Simulation summary

Calculations on NaKGe₇(112̄0) in #156 (9.4 Å film) with DFT (r2SCAN) (remark: doubtful: it includes the strain energy of another functional's geometry) yield a surface energy per unit area of 0.33 J m-2.
With SevenNet-l3i5 (machine-learned potential), we obtain for a neutral vacancy on the nitrogen sublattice (next to 4 Al) in Al₂GaN₃ in #156 (24-atom cell, from the pure elements) a ΔE_f of 6.44 eV.
With DFT-PBEsol, we obtain for Pb4Si4C5Ge3 in Pm a density of electronic states g(E) within roughly 0.4 eV on either side of the Fermi level of 0.212 states/eV per atom.
With revPBE+D3(BJ), we obtain for a 2D form of berndtite (SnS₂) in #164 (4 layers) an ionization potential of 6.53 eV. Experimentally, SnS2 (P-3m1) has an ionisation energy of 6.44 eV (single crystal, 300 K, slight surface contamination, possible band bending, XPS).